- orthorhombic AgCNS: r²SCAN electron-phonon coupling λ with 0.05 holes per atom in r2SCAN 0.40, logarithmic mean energy of the phonons that couple with 0.05 holes per atom in r2SCAN 8.0 meV, superconducting temperature by anisotropic theory with 0.05 holes per atom in r2SCAN 0.4 K, superconducting temperature with 0.05 holes per atom in r2SCAN 0.3 K